DFT results

We ran PBEsol on hexagonal NaScTe2 in P6_3/mmc, hexagonal and found that its E_f is -1.16 eV atom⁻¹.